| Compound | Symmetry | Method | Remark | Direct absorption edge (α = 1 μm⁻¹) [eV] | Computed absorption threshold measured from the band-gap energy [eV] | Direct absorption edge (α = 10 μm⁻¹) [eV] | α at 589 nm (direct transitions only) [per μm] | Theoretical maximum power conversion efficiency of a 0.5 μm thick solar cell from direct absorption [%] |
|---|---|---|---|---|---|---|---|---|
| GaNa3K2Br6 | C2/m, no. 12 | r2SCAN+rVV10 shifted to the HSE06 gap | - | 4.29 | 0.07 | 4.66 | 0.00 | 0.0 |
| PbBa3Br4F4 | P4mm, no. 99 | r2SCAN+rVV10 shifted to the HSE06 gap | - | 4.97 | 0.08 | 5.40 | 0.00 | 0.0 |
| AcLa2K3Se6 | C2/m, no. 12 | r2SCAN+rVV10 shifted to the HSE06 gap | - | 3.41 | 0.33 | 3.53 | 0.00 | 1.5 |
| SnTlIF2 | P21/m, no. 11 | r2SCAN+rVV10 shifted to the HSE06 gap | - | 3.26 | 0.20 | 3.73 | 0.00 | 2.2 |
| triplite-type Co2PO4F | C2/c, no. 15 | r2SCAN+U shifted to the HSE06 gap | - | 4.99 | 0.09 | 6.20 | 0.00 | 0.0 |
| TiZn2F8 | C2/m, no. 12 | r2SCAN shifted to the HSE06 gap | - | 5.94 | 0.17 | 6.34 | 0.00 | 0.0 |
| U3CuO10 | P-1, no. 2 | r2SCAN shifted to the HSE06 gap | - | 3.57 | 0.33 | 4.18 | 0.00 | 1.2 |
| SrSO4 | I41/a, no. 88 | r2SCAN shifted to the HSE06 gap | - | 8.63 | 0.66 | 8.86 | 0.00 | 0.0 |
| Y2CN3Br | Cmmm, no. 65 | r2SCAN shifted to the HSE06 gap | - | 3.65 | 0.76 | 4.89 | 0.00 | 0.5 |
| HgRb2I2F2 | I4/mmm, no. 139 | r2SCAN shifted to the HSE06 gap + SOC | - | 3.21 | 0.35 | 3.97 | 0.00 | 3.4 |
| MoO(HSO4)(SO4) | P21/c | r2SCAN+U+rVV10 shifted to the HSE06 gap | - | 3.48 | 0.01 | 4.40 | 0.00 | 0.8 |
| C12H22CaO14 | C2 | r2SCAN+rVV10 shifted to the HSE06 gap | - | 6.76 | 0.15 | 7.67 | 0.00 | 0.0 |
| CsCdTiCl6 | C2 | r2SCAN+U+rVV10 shifted to the HSE06 gap | - | 2.87 | 0.01 | 4.86 | 0.00 | 1.0 |
| V2Sc4O9 | P-3c1, no. 165 | r2SCAN+U shifted to the HSE06 gap | - | 3.04 | 0.09 | 4.46 | 0.00 | 2.3 |
| Tc2AgNaO8 | P-3m1, no. 164 | r2SCAN shifted to the HSE06 gap | - | 3.50 | 0.06 | 3.53 | 0.00 | 1.2 |
| Ac2SrS4 | I-42d, no. 122 | r2SCAN+rVV10 shifted to the HSE06 gap | - | 3.74 | 0.37 | 4.04 | 0.00 | 0.6 |
| C12H24Br2CaN6O7 | C2, no. 5 | r2SCAN+rVV10 shifted to the HSE06 gap | - | 5.86 | 0.21 | 5.86 | 0.00 | 0.0 |
| TiKRb2OF5 | I4mm, no. 107 | r2SCAN shifted to the HSE06 gap | - | 6.28 | 0.09 | 7.03 | 0.00 | 0.0 |
| NaCmF4 | P3, no. 143 | r2SCAN shifted to the HSE06 gap | - | 7.51 | 0.13 | 9.76 | 0.00 | 0.0 |
| CdSO4·H2O | P21/c, no. 14 | r2SCAN shifted to the HSE06 gap | - | 6.71 | 1.08 | 7.62 | 0.00 | 0.0 |
| ZrBaO3 | Imma, no. 74 | r2SCAN shifted to the HSE06 gap | - | 4.96 | 0.26 | 5.50 | 0.00 | 0.0 |
| TaBiO4 | I41/a, no. 88 | r2SCAN shifted to the HSE06 gap | - | 4.80 | 0.20 | 4.82 | 0.00 | 0.0 |
| Ba4OF6 | P63mc | r2SCAN shifted to the HSE06 gap | - | 5.40 | 0.13 | 6.33 | 0.00 | 0.0 |
| LaBi3Cr4O12 | Pm | r2SCAN+U shifted to the HSE06 gap | - | 3.85 | 0.17 | 4.01 | 0.00 | 0.2 |
| scheelite-type WPbO4 | - | r2SCAN shifted to the HSE06 gap | - | 4.55 | 0.12 | 4.57 | 0.00 | 0.0 |
| CdTl2Cl4 | Pbam, no. 55 | r2SCAN+rVV10 shifted to the HSE06 gap | - | 3.89 | 0.17 | 4.66 | 0.00 | 0.1 |
| PbBa4Cl10 | R-3m, no. 166 | r2SCAN+rVV10 shifted to the HSE06 gap | - | 5.56 | 0.05 | 5.56 | 0.00 | 0.0 |
| NaPH | P1 | r2SCAN shifted to the HSE06 gap | - | 2.91 | 0.10 | 3.62 | 0.00 | 5.3 |
| Mo2DyCsO8 | P2/c, no. 13 | r2SCAN shifted to the HSE06 gap | 4f levels left out | 5.27 | 0.26 | 5.46 | 0.00 | 0.0 |
| Ti2K6O7 | P21/c, no. 14 | r2SCAN shifted to the HSE06 gap | - | 5.73 | 0.70 | 6.07 | 0.00 | 0.0 |
| LuRa2O3Cl | P4/nmm, no. 129 | r2SCAN shifted to the HSE06 gap | - | 5.58 | 0.69 | 6.36 | 0.00 | 0.0 |
| CaMo2O5(SeO3)2 | P-1 | r2SCAN+rVV10 shifted to the HSE06 gap | - | 3.83 | 0.14 | 4.24 | 0.00 | 0.2 |